We ran HSE on MoSc2Ba3O9 (space group P-3m1, No. 164) and found that its calculated band gap Eg is 3.16 eV.
When LuCmV2O8 (space group I-4m2, No. 119) is calculated with HSE, the calculated band gap Eg is 3.98 eV.
When NaNb10O18 (space group P21/c) is calculated with HSE, the calculated band gap Eg is 0.91 eV.
When Ru2Ba3O7 (space group Cmmm, No. 65) is calculated with HSE, the calculated band gap Eg is 0.00 eV.
We ran HSE on C7H14BrNO (space group P-1) and found that its calculated band gap Eg is 5.20 eV.
We ran HSE on GaCoO3 (space group R-3, No. 148) and found that its calculated band gap Eg is 4.12 eV.
When VHg3Se2F6 (space group C2/m, No. 12) is calculated with r²SCAN+U+rVV10, the calculated band gap Eg is 1.36 eV.
When Ti3Ca2O8 (space group P63mc, No. 186) is calculated with HSE, the calculated band gap Eg is 4.17 eV.
When Ba8AsP3Br4 (space group R-3m, No. 166) is calculated with r²SCAN+rVV10, the calculated band gap Eg is 1.36 eV.
We ran HSE on Eu2Cs5F13 (space group C2/m, No. 12) and found that its calculated band gap Eg is 0.59 eV.
When CrSnMoO6 (space group P42nm) is calculated with HSE, the calculated band gap Eg is 1.86 eV.
We ran r²SCAN on Ni21Mg2B6 (space group Fm-3m, No. 225) and found that its calculated band gap Eg is 0.00 eV.